First-principles data

## CaSnCl4 (P4/nmm), at 1 GPa
rev-vdW-DF2 results
mh* (harmonic average over directions): 1.367 m_0

## GeSi7 (R3m)
DFT-PBEsol results
CBM effective mass: 0.26 m_0

## rhombohedral ZnSiO3 (zinc metasilicate) (R32, no. 155), (0001) biaxial strain, ε = -1%
DFT-PBEsol results
a-axis length: 4.867 Å
c: 12.85 Å
mass per unit volume: 5.348 g/cm^3
average distance from each atom to its closest neighbor: 1.830 Å
shortest O–neighbor distance in the first coordination shell: 1.781 Å
longest center-to-vertex distance in the O coordination polyhedron: 1.935 Å
measured: unstrained ZnSiO3 (ilmenite, R-3): density = 5.253 g/cm³ (X-ray density, powder X-ray diffraction)

## Ni3CoN (R3m)
DFT (LDA) results
remark: doubtful: it includes the strain energy of another functional's geometry
formation energy from the elements: 0.09 eV per atom